Simulation summary

Crystal & Space group & System & Method & DOS near E$_{F}$ (about ±0.4 eV) [states/eV per atom] \\
\hline
monoclinic HfTi$_{2}$TaSi$_{8}$ & Pm & substitutional vanadium impurity at the Ti site (site 2 of 2), on 1 of 4 sublattice sites & r2SCAN & 0.378 \\
cubic KPb$_{2}$ & Fd$\bar{3}$m & neutral Vac$_\text{Pb}$ center, 24-atom supercell & PBEsol & 0.413 \\